DFT results

Within DFT-HSE06, Cu3Pt (I4/mmm) is found to have an average DOS within approximately ±0.2 eV of the Fermi level of 0.212 states/eV per atom.
A neutral Vac_Sn center (site 3 of 4) in S5Se5Sn4V (P3m1) (45-atom host supercell, chemical potentials taken from the elemental phases) was studied in BEEF-vdW (remark: doubtful: it includes the strain energy of another functional's geometry), where its E_form equals 4.05 eV.